[r²SCAN+rVV10] initially bare Pt(111), after adsorbing 1.2 O per nm², 0.80 nm² cell (remark: from a provisional projection; r2SCAN+rVV10's magnetism here may be an artefact): average O-Pt ICOHP for added O at an fcc hollow site bonded to 3 Pt = -3.19 eV, mean oxygen–platinum bond order from ICOBI for added oxygen bound to 3 platinum atoms in a face-centered cubic hollow site = 0.42